With r2SCAN+rVV10, we obtain for the band of the skeletal bend at C bonded to O and Ru (mixed with the skeletal bend at Ru bonded to two C and three O; the higher in wavenumber of 2 such; 2 modes per cell) at the reacting site after the step O-Ru(C5H5)(CO)2* + H2O → O-Ru(OH)(CO)2* + CpH (earlier: RuCpEt(CO)2 binds at O-H and loses Et as C2H6) on (101)-oriented alpha-cristobalite SiO2 with 4.9 Q3 Si-OH surface sites per nm² (lateral cell size 1.6 nm²) (remark: not checked against measurements; the product may have lower forms) a surface-normal component of the infrared intensity per cell of 1.8 km/mol. With DFT-PBEsol, we obtain for the band of the umbrella of CH3 bonded to Al (one mode per cell) at the reacting site after the step AlMe3 → AlMe2* + Me* on Mo(110) with no preadsorbed species (lateral cell size 1.1 nm²) (remark: not checked against measurements; the product may have lower forms) a surface-normal component of the infrared intensity per cell of 3.4 km/mol. With rev-vdW-DF2, we obtain for the band of the W-O stretch of O bonded to C and two W (mixed with the skeletal bend at C bonded to O, Ru and three W; one mode per cell) at the reacting site after the step Ru(dmbd)(CO)3 → Ru(dmbd)(CO)2* + CO* (dmbd = 2,3-dimethylbutadiene) on W(110) with no preadsorbed species (lateral cell size 1.1 nm²) (remark: not checked against measurements; the product may have lower forms) a surface-normal component of the infrared intensity per cell of 0.0 km/mol. Calculations on the band of the bend of SiH bonded to three C (mixed with the Si-C stretch of C bonded to four Si; the highest in wavenumber of 3 such; one mode per cell) at the reacting site after the step SiH4(g) → SiH3* + H* (at two bonded surface atoms (bare Si and bare C)) on H-terminated 4H-SiC(11-20) (apart from the reaction site) (lateral cell size 1.1 nm²) with DFT-PBEsol (remark: not checked against measurements; the product may have lower forms) yield a surface-normal component of the infrared intensity per cell of 71 km/mol. Calculations on the band of the Si-H stretch of SiH bonded to three Si (4 modes per cell) at the reacting site before the step Si-H* + Mo(NtBu)2(NMe2)2 → Si-Mo(NtBu)2(NMe2)* + HNMe2 on Si(100)-(2×1), with one H on each dimer atom (1.2 nm² cell) with r2SCAN+rVV10 (remark: not checked against measurements) yield a surface-normal component of the infrared intensity per cell of 71 km/mol. With r2SCAN+rVV10, we obtain for the band of the antisymmetric C-H stretch of CH3 bonded to C (4 modes per cell) at the reacting site before the step N-Hf(NH2)(NEtMe)2* + NH3 → N-Hf(NH2)2(NEtMe)* + HNEtMe (earlier: Hf(NEtMe)4 binds at N-H and loses NEtMe as HNEtMe, then NH3 replaces the grafted group's NEtMe with NH2, releasing HNEtMe) on β-Si3N4(0001) surface terminated with 6.0 NH2 and 6.0 NH per nm² (lateral cell size 1.5 nm²) (remark: not checked against measurements) a surface-normal component of the infrared intensity per cell of 30 km/mol. With r2SCAN+rVV10, we obtain for the band of the bend of NH bonded to C and Hf (mixed with the symmetric Hf-O stretch of OH bonded to two Hf; skeletal bend at OH bonded to two Hf; the lower in wavenumber of 2 such; one mode per cell) at the reacting site after the step OH* + aniline → NHPh* + H2O on hydroxylated m-HfO2(-111) with 2.3 terminal and 2.3 bridging OH groups per nm² (lateral cell size 1.3 nm²) (remark: not checked against measurements; the product may have lower forms; less sure, as it couples to atoms that were held) a surface-normal component of the infrared intensity per cell of 37 km/mol. With rev-vdW-DF2, we obtain for the band of the bend of OH bonded to two Al (mixed with the Al-O stretch of OH bonded to two Al; the 3rd highest in wavenumber of 4 such; 2 modes per cell) at the reacting site after the step O-H* + Hf(MeCp)2Me(OMe) → O-Hf(MeCp)2(OMe)* + CH4 on hydroxylated α-Al2O3(0001), with 15.3 bridging OH per nm² (1.4 nm² cell) (remark: not checked against measurements; the product may have lower forms; less sure, as it couples to atoms that were held) a surface-normal component of the infrared intensity per cell of 2.4 km/mol. With r2SCAN+rVV10, we obtain for the band of the skeletal bend at C bonded to three C, Pt and Ru (mixed with the C-C stretch of CH2 bonded to C and Ru; rock of CH2 bonded to C and Ru; the highest in wavenumber of 4 such; one mode per cell) at the reacting site after the step Pt(MeCp)Me3 → C9H15Pt* + H* (Pt(MeCp)Me3 dissociates at a C-H bond of the ring's methyl) on Ru(0001) covered by a quarter monolayer of hcp-hollow O in a (2×2) structure (lateral cell size 1.0 nm²) (remark: not checked against measurements; the product may have lower forms) a surface-normal component of the infrared intensity per cell of 1.4 km/mol. Calculations on the band of the Ga-O stretch of OH bonded to Ga (one mode per cell) at the reacting site after the step O-SiH3* + H2O → O-SiH2(OH)* + H2 (earlier: SiH3(NiPr2) binds at O-H and loses NiPr2 as HNiPr2) on amorphous InGaZnO4 with 6.9 OH per nm² (1.2 nm² cell) with DFT-PBEsol (remark: not checked against measurements; one small patch, and a learned potential made the glass; the product may have lower forms) yield a surface-normal component of the infrared intensity per cell of 11 km/mol. Calculations on the band of the antisymmetric deformation of CH3 bonded to Al and Rh (mixed with the antisymmetric deformation of CH3 bonded to Al; the higher in wavenumber of 2 such; one mode per cell) at the reacting site before the step Cl* + AlMe2* → AlMe2Cl (earlier: AlMe2Cl monomer dissociates at its bond to Cl) on Rh(111) with no preadsorbed species (lateral cell size 1.0 nm²) with DFT-PBEsol (remark: not checked against measurements) yield a surface-normal component of the infrared intensity per cell of 0.0 km/mol. Calculations on the band of the twist of NH2 bonded to two Ir (the lower in wavenumber of 2 such; one mode per cell) at the reacting site after the step N2H4 → NH2* + NH2* (N2H4 dissociates at its N-N bond) on bare Ir(111) (1.0 nm² cell) with r2SCAN+rVV10 (remark: not checked against measurements; the product may have lower forms) yield a surface-normal component of the infrared intensity per cell of 0.0 km/mol. Calculations on the band of the torsion of OH bonded to Al (one mode per cell) at the reacting site after the step O-H* + SiMe3(NMe2) → O-SiMe3* + HNMe2 on AlN(10-10) surface with each top-layer Al capped by one OH and each top-layer N by one H (lateral cell size 0.9 nm²) with rev-vdW-DF2 (remark: not checked against measurements; the product may have lower forms; less sure, as it couples to atoms that were held) yield a surface-normal component of the infrared intensity per cell of 6.8 km/mol.